First-principles data

ZrNb2C2 [Immm, no. 71] was studied in DFT (PBEsol), where its longitudinal speed of sound in a polycrystal equals 7.340 km/s, its transverse speed of sound in a polycrystal equals 4.330 km/s and its elastic Debye temperature equals 595.0 K.